Calculated properties

SnB6 (space group R-3m) by DFT (r2SCAN) => bulk modulus B 115 GPa